crystal  space group  system  theory  density of states within about 0.2 eV of the Fermi level [states/eV per atom]
MgSc2Zn  P4mm  (110) surface, 8.9 Å film  r2SCAN  1.020
RuB(010) slab  Immm  t_film = 12.3 Å  r2SCAN  0.452